We ran r²SCAN on Au2 Sn2 Sr1 (space group I4/mmm, no. 139) and found that its formation enthalpy is -0.55 eV per atom.
When Al12 Ca4 Mg13 (space group I4̄3m, no. 217) is calculated with r²SCAN, the formation enthalpy is -0.12 eV per atom.
When Rh3Zn2Al (space group Cmmm) is calculated with r²SCAN, the formation enthalpy is -0.72 eV per atom.
When Ca2 In1 La1 Te4 (space group I4/mmm, no. 139) is calculated with r²SCAN, the formation enthalpy is -1.55 eV per atom.
We ran r2SCAN+rVV10 on Bi1 Pb3 Te2 (space group P3̄m1, no. 164) and found that its formation enthalpy is -0.23 eV per atom.
We ran r²SCAN on Bi7 O16 Ta1 (space group P1̄, no. 2) and found that its formation enthalpy is -1.42 eV per atom.
When Ag1 Br1 F3 H1 Sr3 (space group Imm2, no. 44) is calculated with r²SCAN, the formation enthalpy is -2.59 eV per atom.
When Nb3 W1 (space group Fm3̄m, no. 225) is calculated with r²SCAN, the formation enthalpy is -0.02 eV per atom.
When Cs2RbSbTe3 (space group Pnma) (no spin) is calculated with r2SCAN+rVV10, the formation enthalpy is -0.93 eV per atom.
When Hf3 Mg1 S6 (space group R3̄, no. 148) is calculated with r2SCAN+rVV10, the formation enthalpy is -1.75 eV per atom.
When Cs2 Ge1 Pb1 (space group P4̄2c, no. 112) is calculated with r2SCANh, the formation enthalpy is -0.36 eV per atom.
When PbBi3 (space group R-3m) (no spin) is calculated with r2SCAN+rVV10, the formation enthalpy is 0.04 eV per atom.
We ran r2SCANh on Nb1 O5 Ta1 (space group Cc, no. 9) and found that its formation enthalpy is -3.00 eV per atom.
We ran r2SCANh on O6 Ta1 Ti1 Y1 (space group P2₁/c, no. 14) and found that its formation enthalpy is -3.52 eV per atom.
When Ni4Zn3Al (space group Im-3m) is calculated with r²SCAN, the formation enthalpy is -0.34 eV per atom.
When Cd3ZnTe4 (space group P-43m) is calculated with r2SCAN+rVV10, the formation enthalpy is -0.51 eV per atom.
We ran r2SCAN+rVV10 on zavaritskite (BiOF) (space group P4/nmm, no. 129) and found that its formation enthalpy is -2.01 eV per atom.
When B6 C1 (space group R3̄m, no. 166) is calculated with r²SCAN, the formation enthalpy is -0.04 eV per atom.
When Ga3Al (space group P42/mnm) is calculated with r²SCAN, the formation enthalpy is 0.22 eV per atom.
We ran r²SCAN on Al1 Ca1 Nb1 O5 (space group Cc, no. 9) and found that its formation enthalpy is -3.21 eV per atom.
When Cs1 Er2 O12 Ta1 W2 (space group C2/c, no. 15) is calculated with PBE0, the formation enthalpy is -2.84 eV per atom.
We ran r²SCAN on O6 Rb1 V1 W1 (space group Cc, no. 9) and found that its formation enthalpy is -2.46 eV per atom.
We ran rev-vdW-DF2 on Ga1 Se3 Si1 (space group R3̄, no. 148) and found that its formation enthalpy is -0.42 eV per atom.
We ran r²SCAN on Cr1 Ga5 Li5 Mn4 Te15 (space group Cm, no. 8) and found that its formation enthalpy is -0.64 eV per atom.
When Lu1 O6 Sb3 (space group R3̄, no. 148) is calculated with r2SCANh, the formation enthalpy is -1.93 eV per atom.
We ran r2SCAN+rVV10 on Ge3 In1 Te1 (space group P6₃mc, no. 186) and found that its formation enthalpy is -0.14 eV per atom.
When Ni1 O5 Ti2 (space group C2/c, no. 15) is calculated with r2SCAN+U, the formation enthalpy is -2.77 eV per atom.
We ran r2SCAN+U on Fe2CrTi2O8 (space group Pc) and found that its formation enthalpy is -2.49 eV per atom.
We ran r²SCAN on Li6 Mg2 S6 Sn1 (space group R3̄, no. 148) and found that its formation enthalpy is -1.36 eV per atom.
When Gd3 O6 Sc1 (space group Cmc2₁, no. 36) is calculated with r²SCAN, the formation enthalpy is -3.71 eV per atom.
We ran r2SCANh on Mo2 O9 Pb3 (space group R3̄m, no. 166) and found that its formation enthalpy is -1.71 eV per atom.
When Al6 La3 Na1 O10 Si6 Th4 (space group R3m, no. 160) is calculated with r²SCAN, the formation enthalpy is -2.22 eV per atom.